First-principles data

Sr2OCl2 (Cmmm), at 6 GPa | revPBE | mean electron effective mass: 0.65 electron masses
NaBiS2 (R-3m), at p = 1.5 GPa | PBEsol (remark: without LO-TO splitting) | highest zone-center phonon frequency: 259 cm⁻¹
Zr2MoTiSe8, sheet | PBEsol | mean distance to the nearest neighbour: 2.574 Å | height between the outermost atoms: 3.297 Å | lattice constant a: 7.068 Å | lattice constant b: 12.24 Å | mean distance from the Mo site to its 6 nearest neighbours: 2.565 Å
VWO5 (I4mm), at 12 GPa | PBE | lattice constant a: 5.093 Å | lattice constant c: 8.351 Å | density: 4.825 g/cm³ | mean distance to the nearest neighbour: 1.781 Å | shortest distance from V to its first shell of neighbours: 1.737 Å | longest distance from V to its first shell of neighbours: 1.803 Å